Compound & Case & Functional & Remark & Lattice parameter a [angstrom] & c lattice parameter [angstrom] \\
\hline
Zn-Ti co-doped wurtzite AlN with 12.5% Zn and 12.5% Ti on the cation sites & stress-free, one quasi-random Al36Zn6Ti6N48 cell & DFT (LDA) & not checked against measurements & 3.134 & 4.961 \\